At the PBE+D3(BJ) level, InB3N4 (space group Imm2) (remark: without LO-TO splitting) shows an ω_max(Γ) of 1637 cm-1.